{"formula": "Pd₅Hf", "sg": "Cmmm, No. 65", "case": "on the lattice of Pd5Zn", "xc": "HSE06", "average DOS within approximately ±0.2 eV of the Fermi level [states/eV per atom]": 0.250}
{"formula": "Sr₄Zn", "sg": "I4/m, No. 87", "xc": "vdW-DF3-opt1", "average DOS within approximately ±0.2 eV of the Fermi level [states/eV per atom]": 1.196}
{"formula": "Hf₃SSe₄Te", "sg": "P3m1, No. 156", "xc": "HSE06+D3(BJ)", "average DOS within approximately ±0.2 eV of the Fermi level [states/eV per atom]": 0.117, "G_H [GPa]": 30.60, "modulus of elasticity (Hill average) [GPa]": 73.50, "elastic stiffness coefficient c11 [GPa]": 121.3, "elastic stiffness coefficient c12 [GPa]": 20.99, "elastic stiffness coefficient c13 [GPa]": 12.34}
{"formula": "SrZn₂Y", "sg": "Fm3̄m, No. 225", "xc": "LDA", "average DOS within approximately ±0.2 eV of the Fermi level [states/eV per atom]": 0.643, "Fermi-surface average of v_F [10⁵ m/s]": 4.599, "G_H [GPa]": 28.77, "modulus of elasticity (Hill average) [GPa]": 72.64, "elastic stiffness coefficient c11 [GPa]": 79.63, "elastic stiffness coefficient c12 [GPa]": 36.63}
{"formula": "TaNiSi4", "sg": "R-3m", "xc": "r2SCAN", "average DOS within approximately ±0.2 eV of the Fermi level [states/eV per atom]": 0.413, "direction-averaged Drude plasma frequency [eV]": 4.855, "orientation-averaged ρλ product [10⁻¹⁶ Ω m²]": 12.26, "basal-plane resistivity scaling figure of merit (ρ_0λ) [10⁻¹⁶ Ω m²]": 13.04}
{"formula": "SrCaNi₂Zn", "sg": "Imm2, No. 44", "xc": "r²SCAN+rVV10", "average DOS within approximately ±0.2 eV of the Fermi level [states/eV per atom]": 0.519}
{"formula": "TaRu₅Si₄", "sg": "P4/mmm, No. 123", "xc": "BEEF-vdW", "remark": "doubtful", "average DOS within approximately ±0.2 eV of the Fermi level [states/eV per atom]": 0.356}
{"formula": "Cd₂Au₃Si", "sg": "R3̄m, No. 166", "xc": "rSCAN", "average DOS within approximately ±0.2 eV of the Fermi level [states/eV per atom]": 0.348}
{"formula": "Ba₂CaTaS₆", "sg": "C2/m, No. 12", "xc": "r²SCAN+D3(BJ)-ATM", "average DOS within approximately ±0.2 eV of the Fermi level [states/eV per atom]": 0.791}
{"formula": "L12 NbAl₃", "xc": "r2SCAN", "average DOS within approximately ±0.2 eV of the Fermi level [states/eV per atom]": 0.499, "Fermi-surface average of v_F [10⁵ m/s]": 5.589, "G_H [GPa]": 78.09, "modulus of elasticity (Hill average) [GPa]": 196.2, "elastic stiffness coefficient c11 [GPa]": 199.6, "elastic stiffness coefficient c12 [GPa]": 101.3}
{"formula": "V2CIn", "sg": "P63/mmc", "xc": "r2SCAN", "average DOS within approximately ±0.2 eV of the Fermi level [states/eV per atom]": 0.629}
{"formula": "Au3In", "sg": "Pmmn", "case": "at 3 GPa", "xc": "rMS-RPBEl", "average DOS within approximately ±0.2 eV of the Fermi level [states/eV per atom]": 0.294}
{"formula": "RhCu₂Al₂", "sg": "P3m1, No. 156", "xc": "LDA", "average DOS within approximately ±0.2 eV of the Fermi level [states/eV per atom]": 0.410}
{"formula": "Ti₂ZnGa", "sg": "P4/mmm, No. 123", "xc": "PBEsol", "average DOS within approximately ±0.2 eV of the Fermi level [states/eV per atom]": 0.897, "Fermi-surface average of v_F [10⁵ m/s]": 2.908, "G_H [GPa]": 59.00, "modulus of elasticity (Hill average) [GPa]": 153.3, "elastic stiffness coefficient c11 [GPa]": 184.8, "elastic stiffness coefficient c12 [GPa]": 80.61}
{"formula": "LaNiCuZn", "sg": "R3m", "xc": "r2SCAN", "average DOS within approximately ±0.2 eV of the Fermi level [states/eV per atom]": 0.700, "Fermi-surface average of v_F [10⁵ m/s]": 4.187, "direction-averaged Drude plasma frequency [eV]": 4.609, "Drude ħω_p (ab-plane component) [eV]": 5.123, "bare c-axis plasma frequency ω_p,c [eV]": 3.351, "orientation-averaged ρλ product [10⁻¹⁶ Ω m²]": 11.46}
{"formula": "AlZr", "sg": "P-3m1", "xc": "PBEsol", "average DOS within approximately ±0.2 eV of the Fermi level [states/eV per atom]": 0.763, "Fermi-surface average of v_F [10⁵ m/s]": 4.060, "direction-averaged Drude plasma frequency [eV]": 4.549, "Drude ħω_p (ab-plane component) [eV]": 5.212, "bare c-axis plasma frequency ω_p,c [eV]": 2.784, "orientation-averaged ρλ product [10⁻¹⁶ Ω m²]": 12.24}
{"formula": "AgRhCuSi", "sg": "F4̄3m, No. 216", "xc": "LDA", "average DOS within approximately ±0.2 eV of the Fermi level [states/eV per atom]": 0.450, "Fermi-surface average of v_F [10⁵ m/s]": 7.278}
{"formula": "ordered GaP₀.₅Sb₀.₅", "sg": "R3m, No. 160", "case": "+2.4% uniaxial strain along [0001]", "xc": "r²SCAN+SOC", "average DOS within approximately ±0.2 eV of the Fermi level [states/eV per atom]": 0.018}
{"formula": "TaCo", "sg": "Pm-3m", "xc": "TPSS", "remark": "not the ground state", "average DOS within approximately ±0.2 eV of the Fermi level [states/eV per atom]": 0.443, "Fermi-surface average of v_F [10⁵ m/s]": 4.236, "spin polarization near the Fermi level [%]": 41.54, "maximum local spin moment [μB]": 1.551}
{"formula": "LuIr₂Al₃", "sg": "P6/mmm, No. 191", "xc": "BLYP", "average DOS within approximately ±0.2 eV of the Fermi level [states/eV per atom]": 0.556}
{"formula": "ZrAgGa₂", "sg": "P4/mmm, No. 123", "case": "at 4.5 GPa", "xc": "r2SCAN", "average DOS within approximately ±0.2 eV of the Fermi level [states/eV per atom]": 0.322, "Fermi-surface average of v_F [10⁵ m/s]": 6.891}
{"formula": "Zr₃TaCN₃", "sg": "Amm2, No. 38", "xc": "HSE12s+SOC", "remark": "doubtful: the k-mesh, or the interpolation on it, may be too coarse", "average DOS within approximately ±0.2 eV of the Fermi level [states/eV per atom]": 0.239}
{"formula": "NiAgTe", "sg": "P4/nmm, No. 129", "xc": "r²SCAN+rVV10", "average DOS within approximately ±0.2 eV of the Fermi level [states/eV per atom]": 0.521}
{"formula": "B3AlPSb3", "sg": "R3m", "xc": "HSEsol", "average DOS within approximately ±0.2 eV of the Fermi level [states/eV per atom]": 0.149}
{"formula": "Sc₂Te", "sg": "I4/mmm, No. 139", "xc": "LDA", "average DOS within approximately ±0.2 eV of the Fermi level [states/eV per atom]": 0.896}
{"formula": "Y2PdAg", "sg": "Fm-3m", "xc": "HSE06", "average DOS within approximately ±0.2 eV of the Fermi level [states/eV per atom]": 0.547, "Fermi-surface average of v_F [10⁵ m/s]": 7.266}
{"formula": "Pt3Pd3Ge2Si", "sg": "P-6", "xc": "r²SCAN+SOC", "average DOS within approximately ±0.2 eV of the Fermi level [states/eV per atom]": 0.192}
{"formula": "BaSrSn₂Se₆", "sg": "Amm2, No. 38", "xc": "PBEsol+D3(BJ)", "average DOS within approximately ±0.2 eV of the Fermi level [states/eV per atom]": 0.223}
{"formula": "LaCu₂AsP", "sg": "I4mm, No. 107", "case": "on the lattice of LaRu2AsP", "xc": "HSE06", "average DOS within approximately ±0.2 eV of the Fermi level [states/eV per atom]": 0.292}
{"formula": "AgCu₆Si", "sg": "P6̄m2, No. 187", "xc": "r2SCAN", "average DOS within approximately ±0.2 eV of the Fermi level [states/eV per atom]": 0.275}
{"formula": "Cu3Au-type MnPt₃", "xc": "HSE06", "average DOS within approximately ±0.2 eV of the Fermi level [states/eV per atom]": 0.454, "spin polarization near the Fermi level [%]": 18.18, "maximum local spin moment [μB]": 4.264, "experiment": "ordered moment 3.64 μB (Cu3Au type, for Mn)"}
{"formula": "BeAg2SnO4", "sg": "I-4", "case": "on the lattice of BeAg2GeO4", "xc": "v2-sregTM", "average DOS within approximately ±0.2 eV of the Fermi level [states/eV per atom]": 0.276}